Calculated properties

## an extra O atom in amorphous Ti47N33O20, mean over cells
r2SCAN on a learned potential's geometries results
remark: one hop may have a higher saddle; an unconverged hop may be higher; exchange with the host's own atoms wasn't searched, and may be easier; a learned potential made the glass
mean jump length a along the easiest percolation path: 1.1 Å